Calculated properties

Crystal	Symmetry	Functional	Centroid of the occupied O p-projected density of states [eV]
SrRhO3	Pnma	r²SCAN	-3.38